SrAu5 (P6/mmm); SCAN (remark: doubtful); density of states within about 0.2 eV of the Fermi level 0.406 states/eV per atom
A15 V3Pd (Pm-3n); r²SCAN+rVV10; density of states within about 0.2 eV of the Fermi level 1.503 states/eV per atom
Ti2SiPTe2 (P-4m2); r²SCAN+D3(BJ); density of states within about 0.2 eV of the Fermi level 0.310 states/eV per atom
AlGa2N2As (P3m1); DFT (r2SCAN); density of states within about 0.2 eV of the Fermi level 0.128 states/eV per atom
AuSr2 (Cmce), in the unit cell of Ba2Au; AM05 (remark: doubtful: it relaxed to a cell whose proportions differ from the given one's by over 8%); density of states within about 0.2 eV of the Fermi level 0.684 states/eV per atom
RuMo (Pmma); DFT (r2SCAN); density of states within about 0.2 eV of the Fermi level 1.144 states/eV per atom; mean Fermi velocity 3.701 10⁵ m/s
Pt6NbTi (P4/mmm); DFT (r2SCAN); density of states within about 0.2 eV of the Fermi level 1.020 states/eV per atom
Al2PtCo (Pmc2_1); optPBE-vdW; density of states within about 0.2 eV of the Fermi level 0.619 states/eV per atom
1T-vanadium diselenide (P-3m1), +3% [1-100]/[11-20] shear strain; LDA (VWN); density of states within about 0.2 eV of the Fermi level 0.891 states/eV per atom; mean Fermi velocity 2.654 10⁵ m/s; largest spin moment on one atom 0.029 μB
MoWTaHf (Cmm2); hybrid DFT (HSE06); density of states within about 0.2 eV of the Fermi level 0.742 states/eV per atom; mean Fermi velocity 5.286 10⁵ m/s
Pt2ZrCa (P4/mmm); r²SCAN+rVV10 (remark: doubtful); density of states within about 0.2 eV of the Fermi level 0.538 states/eV per atom; mean Fermi velocity 5.471 10⁵ m/s
Ba2CuZnSn2 (P-6m2); LDA+SOC; density of states within about 0.2 eV of the Fermi level 0.559 states/eV per atom
Y4SnN2S (P-6m2); HSEsol; density of states within about 0.2 eV of the Fermi level 0.257 states/eV per atom
InIrFeHf (F-43m), +2.4% (110) biaxial strain, out-of-plane dimension fixed; OFR2; density of states within about 0.2 eV of the Fermi level 0.267 states/eV per atom; mean Fermi velocity 2.129 10⁵ m/s; energy relative to the unstrained cell 24.68 meV/atom; mean in-plane stress, positive in tension 10.18 GPa
LaPt2Cd2 (I4/mmm); DFT (r2SCAN); density of states within about 0.2 eV of the Fermi level 0.464 states/eV per atom; Drude plasma energy (mean over directions) 4.774 eV; Drude plasma energy (in the basal plane) 4.526 eV; Drude plasma energy (along c) 5.233 eV; resistivity times mean free path, ρλ (mean over directions) 14.84 10⁻¹⁶ Ω m²; resistivity times mean free path, ρλ (in the basal plane) 16.28 10⁻¹⁶ Ω m²
hcp Pt (P63/mmc); BEEF-vdW (remark: doubtful); density of states within about 0.2 eV of the Fermi level 1.909 states/eV per atom
BiHfTi2 (P4/mmm), in the unit cell of Ti2TaBi; LAK; density of states within about 0.2 eV of the Fermi level 0.975 states/eV per atom; mean Fermi velocity 2.718 10⁵ m/s
MoW2B2 (P4/mbm); DFT-PBEsol; density of states within about 0.2 eV of the Fermi level 0.431 states/eV per atom; shear modulus (Hill average) 194.3 GPa; Young's modulus (Hill average) 490.0 GPa; elastic constant C11 603.3 GPa; elastic constant C12 188.5 GPa; elastic constant C13 232.9 GPa
Nb3Sc2Zn (P4/mmm); DFT-PBEsol; density of states within about 0.2 eV of the Fermi level 1.051 states/eV per atom
Ag3Zn5 (Cmmm); DFT (LDA); density of states within about 0.2 eV of the Fermi level 0.261 states/eV per atom
IrCrSe (Cmcm); optB88-vdW; density of states within about 0.2 eV of the Fermi level 0.465 states/eV per atom
GaCo3Mg2 (R-3m), biaxially strained by -2% in the (0001) plane; DFT-PBEsol; density of states within about 0.2 eV of the Fermi level 0.826 states/eV per atom; spin polarisation near the Fermi level -46.99 %; largest spin moment on one atom 1.294 μB; energy relative to the unstrained cell 9.352 meV/atom; mean in-plane stress, positive in tension -5.966 GPa
GeSi3 (Cc), +3% [100] uniaxial strain; MS2; density of states within about 0.2 eV of the Fermi level 0.029 states/eV per atom; energy relative to the unstrained cell 8.476 meV/atom; uniaxial stress, positive in tension 4.869 GPa
silver; optB88-vdW; density of states within about 0.2 eV of the Fermi level 0.267 states/eV per atom; mean Fermi velocity 14.36 10⁵ m/s; Drude plasma energy (mean over directions) 9.143 eV; resistivity times mean free path, ρλ (mean over directions) 8.668 10⁻¹⁶ Ω m² [lab value: plasma energy 9.1 eV (Drude, interband term separate)]